We ran r2SCAN meta-GGA on OsAl3 (P6_3/mmc, no. 194) and found that its calculated density is 7.31 g cm⁻³, its energy above the lowest-energy combination of other phases is 5 meV atom⁻¹, its E_coh is 5.24 eV per atom and its N(EF) is 0.24 per eV per atom. We ran r2SCAN meta-GGA on GdCo4B4 (P4_2/nmc, no. 137) and found that its calculated density is 8.29 g cm⁻³, its energy above the lowest-energy combination of other phases is 19 meV atom⁻¹, its E_coh is 5.67 eV per atom and its N(EF) is 0.28 per eV per atom. We ran r2SCAN meta-GGA on Fe2CrAl (F-43m) and found that its calculated density is 6.27 g cm⁻³, its energy above the lowest-energy combination of other phases is 136 meV atom⁻¹, its E_coh is 4.14 eV per atom and its N(EF) is 0.84 per eV per atom. When Ge3TeSe2 (P3m1, no. 156) is calculated with optB86b-vdW, the calculated density is 5.73 g cm⁻³ and the energy above the lowest-energy combination of other phases is 8 meV atom⁻¹.